Calculated properties

formula & symmetry & case & functional & result \\
\hline
GaIn$_2$AlSe$_4$ & - & sheet & PBE+D3(BJ) & direction-averaged hole mass m$_h$ (harmonic mean) 3.099 m0 \\
Zr$_3$GeSi$_2$N$_8$ & Pm & - & DFT-PBE & calculated density 4.348 g/cc; average nearest-neighbor distance ⟨d$_{NN}$⟩ 1.855 Å; lattice parameter a 8.028 Å; lattice parameter b 3.218 Å; unit-cell parameter c 8.435 Å; ∠(a, c) of the conventional cell 115.6 degrees \\
PtCdF$_6$ & R-3 & - & HSE06@PBE & computed maximum gap around the Fermi energy 4.120 eV; computed E$_{LUMO}$ − E$_{HOMO}$ 4.120 eV \\
PtNiCuAl2 & P3m1 & (11-20) surface, 8.1 Å film & revPBE & DOS within ~0.2 eV of E$_F$ 0.534 states/eV per atom \\
2H-MoSSe & P63mc & I substituting for S, under +1.5% of biaxial strain in the (0001) plane, 1 in 8 & PBE+D3(BJ) & energy of substitution 1.74 eV \\
Sn2GeSi & R3m & (11-20) surface, 8.7 Å film, hydrogen-capped & DFT-PBEsol & CBM depth below vacuum 3.73 eV \\
Sn$_6$GaAlZr$_{10}$ & P-31m & - & DFT-PBEsol & formation energy from the elements -0.72 eV per atom \\
TiCs$_2$Cl$_4$Br$_2$(110) slab & Imm2 & 18.0 Å thin film & DFT-PBEsol & CBM depth below vacuum 4.38 eV \\
Cu2ZrP2 & P-3m1 & (0001) surface, 6.1 Å film & PET-MAD-S 1.6 (machine-learned potential) & γ$_{surf}$ 0.86 J m-2 \\
Al$_3$YN$_4$ & Cm & - & HSE06@PBE & computed maximum gap around the Fermi energy 3.615 eV; computed E$_{LUMO}$ − E$_{HOMO}$ 3.615 eV \\
AlGa$_5$N$_6$ & Cm & neutral copper interstitial (Cu$_{i}$), supercell size: 36 atoms & DFT-PBEsol & largest atomic shift in the host crystal 0.143 Å \\
SnHf$_2$S$_6$ & - & neutral sulfur vacancy defect (Vac$_{S}$) (next to 3 Hf) in a sheet, supercell size: 27 atoms & DFT-PBEsol & out-of-plane distance between the outermost atoms 3.106 Å; average outward movement of the atoms coordinating the defect site 0.311 Å; largest atomic shift in the host crystal 0.511 Å \\